First-principles data

bare Cu(111) surface, surface Cu atom (bonded to 9 Cu, and to B of the adsorbate; level with the adsorbate-free surface's top heavy atom; one of 2 alike) beside the adsorbed product of the step B2H6 → H* + B2H5* (B2H6 dissociates at its B-H bond), adsorbate coverage of 1.14 per nm²
functional: r2SCAN ΔSCF on r2SCAN+rVV10 geometries
remark: its lab check passed, but had no case like this; the product may have lower forms
core-level Cu 2p3/2 binding energy (from the Fermi level, calibrated to one measured line): 932.81 eV
core-level Cu 2p3/2 binding-energy shift (relative to the substrate's own line): 0.01 eV
initial-state part of the Cu 2p3/2 shift (relative to the substrate's own line): 0.04 eV
final-state (screening) part of the Cu 2p3/2 shift (relative to the substrate's own line): -0.03 eV